DFT results

According to PBEsol, As substituting for Ge (next to 1 C) in Ge3Si2C in Cm (1 in 18) has a near-Fermi-level density of states (DOS, window half-width ≈ 0.4 eV) of 0.127 states/eV per atom. According to HSE06@PBE, a (0001)-oriented beta-silicon nitride surface (film thickness 7.3 Å) has an electron affinity (EA) of 3.4 eV. In the lab, Si3N4 (amorphous) shows an electron affinity of 2.1 eV. At the PBE+D3(BJ) level, an atomically thin sheet of ordered W0.5Mo0.5Se2 in No. 12 (2 ML) shows a cleaving energy of 0.6 J/m². At the r²SCAN level, a (11-20)-oriented CrLiSSe surface in No. 160 (film thickness 3.6 Å) shows a net magnetization of 0.8 μB/atom. According to HSE06+D3(BJ), an atomically thin sheet of antimony telluride has a calculated band gap Eg of 1.2 eV. At the SevenNet-0+D3(BJ) (machine-learned potential) level, ordered Cs0.5Rb0.5H in No. 123 shows an average volume per atom of 29 Å³ per atom. At the PBE+D3(BJ) level, ordered W0.5Mo0.5SeS in No. 156 shows an a of 3.214 Å and a lattice parameter c of 12.44 Å. At the PBEsol level, a (001)-oriented orthorhombic nickel germanide surface in No. 62 (film thickness 8.6 Å) shows a surface energy σ of 1.7 J/m².